Computed values

Within r2SCAN+rVV10, the barium indium selenide Ba₃In₂Se₆ [No. 15] is found to have an elastic constant C44 of 14.1 GPa, an elastic constant C55 of 18.6 GPa, an elastic constant C66 of 12.2 GPa, an elastic constant C15 of 1.5 GPa, an elastic constant C25 of -0.6 GPa and an elastic constant C35 of -1.0 GPa. Within r2SCAN+rVV10, ordered CaSe₀.₈S₀.₂ [No. 71] is found to have an elastic constant C11 of 105 GPa, an elastic constant C12 of 19.9 GPa, an elastic constant C13 of 42.3 GPa, an elastic constant C22 of 126 GPa, an elastic constant C23 of 19.9 GPa and an elastic constant C33 of 104 GPa.